{"compound": "orthorhombic Co2Fe3Ni", "space_group": "Cmmm, No. 65", "method": "MACE-MPA-0 (machine-learned potential)", "remark": "doubtful: it relaxed to a cell whose proportions differ from the given one's by over 8%", "bulk modulus B_0 [GPa]": 193}